calcium-doped tetragonal HfO$_2$ (space group P42/nmc) with Ca on 3.12% of its cation sites and compensating vacancies on 1.56% of its O sites, -2% biaxial strain relative to the polar phase's (111) plane, lowest-energy orientation for this phase, one Hf$_{31}$CaO$_{63}$ SQS cell
functional: PBEsol
remark: the same calculation in r2SCAN+rVV10 missed its lab check; the tetragonal cell is distorted, and is tetragonal only on average; functionals disagree widely; the atoms moved further after the cell was relaxed, which leaves some stress
ε$_r$^S (static, mean): 20.2
static permittivity normal to the film at fixed strain, with its fourfold axis at about 55° to the film's normal: 15.6
smallest principal static relative permittivity, strain-clamped: 15.0
ε$_2$^S (static, ε$_1$^S ≤ ε$_2$^S ≤ ε$_3$^S, principal values): 16.3
largest eigenvalue of the static dielectric tensor at fixed strain: 29.2

La/Nb co-doped tetragonal ZrO$_2$ (P42/nmc) with 3.12% La and 3.12% Nb on the cation sites, cell and ions relaxed to zero stress, single Zr$_{30}$LaNbO$_{64}$ SQS cell
functional: HSE06
remark: the same calculation in r2SCAN+rVV10 missed its lab check
ε$_r$^S (static, mean): 54.1
smallest principal static relative permittivity, strain-clamped: 19.3
ε$_2$^S (static, ε$_1$^S ≤ ε$_2$^S ≤ ε$_3$^S, principal values): 68.0
largest eigenvalue of the static dielectric tensor at fixed strain: 74.8

anatase TiO2 with 2 Lu for Ti and 1 O vacancy in 16 formula units, lowest arrangement found, stress-free, space group P1, the ideal anatase cell's axes a ≤ b, single domain at 0 K and fixed strain
functional: r²SCAN+rVV10 with PBEsol's Born charges and ε∞
remark: this method missed its lab check; a very soft mode makes the permittivity uncertain along one axis; functionals disagree on whether it's polar; the cell is polar, so this may be a frozen ferroelectric's response
average static permittivity ⟨ε$_s$⟩: 66.6
ε$_s$ along a: 117
total (electronic + ionic) dielectric constant along b: 59.4
static dielectric tensor component ε$_{cc}$: 23.4

perovskite LaLuO3, (001) film at -1% biaxial strain, space group P21/m, pseudocubic axes a ≤ b, single domain at 0 K and fixed strain
functional: r²SCAN+rVV10 with PBEsol's Born charges and ε∞
remark: not checked against measurements
average static permittivity ⟨ε$_s$⟩: 28.2
zero-frequency dielectric constant for E ⊥ film plane: 29.0
ε$_s$ along a: 24.9
total (electronic + ionic) dielectric constant along b: 30.9
static dielectric tensor component ε$_{cc}$: 28.9

Fe-doped monoclinic Hf$_{0.5}$Zr$_{0.5}$O$_2$ (P21/c) with Fe on 6.25% of cation sites and charge-compensating vacancies on 1.56% of O sites, cell and ions relaxed to zero stress, single Hf$_{15}$Zr$_{15}$Fe$_2$O$_{63}$ SQS cell
functional: LDA
ε$_r$^S (static, mean): 19.1
smallest principal static relative permittivity, strain-clamped: 16.0
ε$_2$^S (static, ε$_1$^S ≤ ε$_2$^S ≤ ε$_3$^S, principal values): 19.8
largest eigenvalue of the static dielectric tensor at fixed strain: 21.4

Si-doped monoclinic Hf$_{0.5}$Zr$_{0.5}$O$_2$ (P21/c) with 6.25% of cation sites substituted, +2% biaxial strain relative to the polar phase's (001) plane, lowest-energy orientation for this phase, one Hf$_{15}$Zr$_{15}$Si$_2$O$_{64}$ SQS cell
functional: r²SCAN
remark: not checked against measurements
ε$_r$^S (static, mean): 18.6
ε$_{zz}$(0) at fixed strain, z along the film normal, long and twofold axes perpendicular to z: 20.6
mean optical dielectric constant: 4.59
smallest principal static relative permittivity, strain-clamped: 15.9
ε$_2$^S (static, ε$_1$^S ≤ ε$_2$^S ≤ ε$_3$^S, principal values): 18.9
largest eigenvalue of the static dielectric tensor at fixed strain: 20.8

Ca-doped monoclinic Hf$_{0.5}$Zr$_{0.5}$O$_2$ (P21/c) with Ca on 6.25% of cation sites and charge-compensating vacancies on 3.12% of O sites, -2% biaxial strain relative to the polar phase's (001) plane, lowest-energy orientation for this phase, one Hf$_{15}$Zr$_{15}$Ca$_2$O$_{62}$ SQS cell
functional: PBEsol
remark: not checked against measurements
ε$_r$^S (static, mean): 18.1
ε$_⊥$ at constant strain (long axis ∥ film normal, twofold axis in the film plane): 15.7
mean optical dielectric constant: 5.03
smallest principal static relative permittivity, strain-clamped: 15.4
ε$_2$^S (static, ε$_1$^S ≤ ε$_2$^S ≤ ε$_3$^S, principal values): 19.0
largest eigenvalue of the static dielectric tensor at fixed strain: 19.8

HfO$_2$:B (Pca2₁, 6.25% cation-site substitution, 1.56% of O sites vacant for charge balance), cell and ions relaxed to zero stress, single Hf$_{30}$B$_2$O$_{63}$ SQS cell
functional: r²SCAN
ε$_r$^S (static, mean): 21.6
ε$_{11}$^S (static, a = long axis): 18.8
static dielectric constant along b at fixed strain: 22.6
static dielectric constant parallel to the polarization axis c at constant strain: 23.3